First-principles data

| Crystal | Space group | System | Theory | Result |
|---|---|---|---|---|
| Mo$_{3}$Ti | - | slab model of the (010) surface, t$_{film}$ ≈ 9 Å, surface ∥ parent {110}_cubic, outermost Ti → Nb | HSE12s+SOC | near-Fermi-level density of states (DOS, window half-width ≈ 0.2 eV) 0.625 states/eV per atom |
| In$_{2}$Pt | Fm-3m, #225 | Ta substitutional on Pt, substitution level 1/8 | DFT-LDA | near-Fermi-level density of states (DOS, window half-width ≈ 0.4 eV) 0.472 states/eV per atom |